Calculated properties

Crystal	Space group	System	Functional	Electronic DOS in a window of about ±0.2 eV centered on the Fermi energy [states/eV per atom]	Mean Fermi velocity ⟨vF⟩ [10⁵ m/s]
HfMoTaW	Pm, no. 6	at the lattice parameters of TiTaWMo	HSE06	0.735	5.187